DFT results

(010) Cs2Cd3S4 surface (No. 72); DFT (r2SCAN); surface formation energy: 0.29 J/m2